According to r²SCAN, the (10-10) surface of ZrNbMn4 (P-3m1) (12.5 Å film) has a work function of 3.90 eV.
At the r2SCAN+D3(BJ) level, ζ-Fe2N-type CV₂ (001) (d_slab = 7.5 Å) shows a work function of 3.31 eV.
According to r2SCAN+rVV10, monoclinic CoNi₂ (110) (C2/c, no. 15) (d_slab = 10.6 Å) has a work function of 4.62 eV.
In the lab, CrSi (P213) shows a work function of 3.47 eV (298 K). At the LDA level, tetragonal CrSi (100) (P4/nmm, no. 129) (d_slab = 10.5 Å) shows a work function of 4.72 eV.
According to HSE12, tetragonal SrIrBN (100) (P4/nmm, no. 129) (d_slab = 9.4 Å) has a work function of 3.70 eV.
At the TM level, cubic NbMnRuIr (110) (F4̄3m, no. 216) (d_slab = 8.7 Å) shows a work function of 4.66 eV.
According to SCAN+rVV10, rhombohedral NbMo₆ (101̄1) (R3̄m, no. 166) (d_slab = 7.6 Å) has a work function of 4.13 eV.
At the PBEsol level, tetragonal MoPtPdNi (110) (P4mm, no. 99) (d_slab = 7.7 Å) shows a work function of 4.96 eV.
According to HSE06, tetragonal ScZrBi (001) (P4/nmm, no. 129) (d_slab = 7.9 Å) has a work function of 2.71 eV.
According to r²SCAN, a nanosheet of Hf₃ZrTiSe₉Cl (dopants far apart) has a work function of 4.91 eV.
According to HISS, a (10-10) film of BaCa3Pd (about 14 Å thick (on the ordered crystal's own axes), with La for the outermost Ba) has a work function of 2.93 eV.
At the r2SCAN+D3(BJ)-ATM level, rhombohedral MgYPt₄Al₂ (112̄0) (R3̄m, no. 166) (d_slab = 4.3 Å) shows a work function of 4.25 eV.
At the HISS level, the (010) surface of Y3Sc7 (C2/m) (7.0 Å film) shows a work function of 2.70 eV.
According to HSE06, orthorhombic ZrIrCu (100) (Cmcm, no. 63) (d_slab = 6.3 Å) has a work function of 4.36 eV.
According to r²SCAN, orthorhombic Sc₂Pt₅Zn (100) (Pbam, no. 55) (d_slab = 13.9 Å) has a work function of 4.01 eV.
According to PBEsol, the (100) surface of FeNi4Al (C2/m) (15.2 Å film) has a work function of 4.63 eV.